DFT results

We ran r²SCAN on Na_Ni in NiSi (Pnma) and found that its partial charge on sodium from Bader analysis is 0.73 e, its atomic magnetic moment of sodium is 0.0 Bohr magnetons, its relaxation volume is 11.3 Å3, its minimum Na-Si distance is 2.46 angstrom and its minimum Na-Ni distance is 2.62 angstrom.
When Na single atom + V_S(top) in free-standing GaS monolayer (relaxed adsorption configuration, approached from below) is calculated with r2SCAN+rVV10, the atoms-in-molecules (AIM) charge on Na is 0.90 e, the Hirshfeld magnetic moment of Na is 0.00 Bohr magnetons, the total spin magnetic moment is 1 Bohr magnetons and the minimum Na–S distance is 2.76 angstrom.
When an additional sodium atom in the amorphous SrTiO₃ matrix (q = +1, cell-to-cell mean) is calculated with r²SCAN (remark: a learned potential made the glass), the QTAIM charge of Na at the start of migration is 0.88 e, the total magnetisation at the starting point of the migration path is 0 Bohr magnetons, the nearest-neighbor distance of Na in the initial state of migration is 2.29 angstrom and the host strain energy at the start of the migration path is 0.78 eV.
We ran r²SCAN on an extra Na atom in amorphous SiO2 of ordinary density, built by bond switching (charge +1, mean over cells' lowest sites) (remark: the glass is a bond-switching model) and found that its atoms-in-molecules (AIM) charge on Na is 0.93 e and its total spin magnetic moment is 0 Bohr magnetons.
When an extra Na atom in fluorosilicate glass (SiOF) with 7% F (q = +1, cell-to-cell mean) is calculated with r²SCAN (remark: the glass is a bond-switching model), the q_Bader(Na) at the migration saddle is 0.92 e, the net spin moment at the transition state of migration is 0 Bohr magnetons, the nearest-neighbor distance of Na at the transition state of migration is 2.18 angstrom and the saddle-point strain energy of the amorphous network during migration is 0.48 eV.
We ran r2SCAN+rVV10 on Na adatom on free-standing 1T-phase PtSe₂ monolayer with a single Pt monovacancy (adsorbed from above) and found that its atoms-in-molecules (AIM) charge on Na is 0.86 e, its Hirshfeld magnetic moment of Na is 0.01 Bohr magnetons, its total spin magnetic moment is 1 Bohr magnetons and its minimum Na–Se distance is 2.78 angstrom.
When Na/1H-MoSe₂ monolayer with one upper-face Se monovacancy (one Na atom, no substrate) (adsorbed from above) is calculated with r2SCAN+rVV10, the atoms-in-molecules (AIM) charge on Na is 0.87 e, the Hirshfeld magnetic moment of Na is 0.01 Bohr magnetons, the total spin magnetic moment is 1 Bohr magnetons and the minimum Na–Mo distance is 3.30 angstrom.
We ran r2SCAN+rVV10 on Na adatom on a free-standing 1T-SnS₂ monolayer containing a single top-layer S vacancy (relaxed adsorption configuration, approached from below) and found that its atoms-in-molecules (AIM) charge on Na is 0.90 e, its Hirshfeld magnetic moment of Na is 0.01 Bohr magnetons, its total spin magnetic moment is 1 Bohr magnetons and its minimum Na–S distance is 2.71 angstrom.
We ran r²SCAN on sodium interstitial at the I_2 intrinsic stacking fault on the (0001) plane in GaN (P6₃mc) (defect charge of +1) and found that its Bader charge on Na at the most stable fault site is 0.77 e, its nearest-neighbor distance of Na at the most stable fault site is 2.02 angstrom, its Bader charge of Na far from the fault is 0.79 e and its Na nearest-neighbour distance far from the fault plane is 2.131 angstrom.
We ran r²SCAN on one extra Na atom in a BPSG network with three B and two P to every 14 Si (q = +1, cell-to-cell mean) (remark: the glass is a bond-switching model) and found that its QTAIM charge of Na at the start of migration is 0.92 e, its total magnetisation at the starting point of the migration path is 0 Bohr magnetons, its nearest-neighbor distance of Na in the initial state of migration is 2.23 angstrom and its host strain energy at the start of the migration path is 0.32 eV.
We ran r²SCAN on Na on Al's site in Al3Sc (Pm-3m) and found that its partial charge on sodium from Bader analysis is 0.70 e, its atomic magnetic moment of sodium is 0.0 Bohr magnetons, its relaxation volume is 10.1 Å3, its minimum Na-Al distance is 2.93 angstrom and its minimum Na-Sc distance is 2.96 angstrom.
We ran r²SCAN on interstitial Na in organosilicate glass (SiCOH) with a CH3/Si ratio of 2/3 (q = 0, cell-to-cell mean) (remark: the glass is a bond-switching model; charge or spin leaves the guest in some cells) and found that its QTAIM charge of Na at the start of migration is 0.54 e, its total magnetisation at the starting point of the migration path is 1 Bohr magnetons, its nearest-neighbor distance of Na in the initial state of migration is 2.48 angstrom and its host strain energy at the start of the migration path is 0.13 eV.